First-principles data

r2SCAN+rVV10 run on (110) surface of molybdenum with a 2×1 superstructure of oxygen in threefold hollows at half-monolayer coverage, surface Mo atom (bonded to 2 O and 10 Mo, and to Ru of the adsorbate; 1.2 Å below the adsorbate-free surface's top heavy atom) beside reacted (benzene)(1,3-cyclohexadiene)ruthenium (split into C6H8Ru (on Mo and O) and C6H6 (with no bond to the surface)), coverage 0.89 × 10¹⁴ cm⁻² (remark: other products may be lower) finished: shortest Mo–O bond = 2.02 Å, longest Mo–O bond length = 2.08 Å, d_min(Mo–Mo) = 2.61 Å, Mo-Mo bond length (max) = 3.21 Å, bond length between surface Mo and adsorbate Ru = 2.59 Å